Computed values

Q: What does GGA-PBEsol give for a neutral missing tantalum atom in Ta₂Nb intermetallic (space group I4/mmm, no. 139) (27-site supercell)?
A: The density of states within about 0.4 eV of the Fermi energy is 1.279 states/eV per atom.

Q: What does AM05 give for indium substituting for gold in CuAuSn intermetallic (space group I4/mmm, no. 139) (1 out of 10)?
A: The density of states within about 0.4 eV of the Fermi energy is 0.318 states/eV per atom.

Task: estimate the r2SCAN+rVV10 result for a neutral missing aluminum atom (next to 8 Al, 3 Nb and 1 W) in TiNb₂WAl₁₂ intermetallic (space group Cmm2, no. 35) (48-atom cell, μ_i = μ_i(pure element)).
Answer: E_form 1.98 eV

Q: What does GGA-PBEsol give for tungsten substituting for iron (site 4 of 5) in Fe₇Pt₃Ni₂ intermetallic (space group P2/m, no. 10) (1 out of 14)?
A: The lattice constant a is 5.147 angstrom, the unit-cell parameter b is 3.720 angstrom, the lattice parameter c is 8.146 angstrom, the doped-site bond distance d_avg, averaged over the 12 nearest neighbours is 2.610 angstrom and the atomic volume change ΔΩ/Ω_0 is 0.909 %.

Q: What does SevenNet-l3i5 (machine-learned potential) give for FeIr₂Ni intermetallic (space group I4̄m2, no. 119)?
A: The enthalpy of formation is 0.00 eV/atom.

Task: estimate the SOGGA11-X result for a neutral O vacancy (10-fold site) in Ba3SiO5 (space group P-43m) (36-atom cell).
Answer: calculated largest energy gap near the Fermi level 4.108 eV and calculated E_LUMO − E_HOMO 1.663 eV

Q: What does GAM give for gallium substituting for magnesium (site 2 of 2) in beta-MgMoO₄ (space group C2/m, no. 12) (12.5% Ga doping)?
A: The net μ_spin per cell is 1 μ_B and the largest single-site spin moment (m_max) is 0.557 μ_B.

Q: What does rVV10 give for ordered InTe₀.₅Se₀.₅ (space group Cm, no. 8) (remark: doubtful: it relaxed to a cell whose proportions differ from the given one's by over 8%)?
A: The enthalpy of formation is -0.36 eV/atom.